DFT results

Within an optimally tuned hybrid, SiBPO6 (space group P212121) is found to have a calculated band gap of 11.04 eV.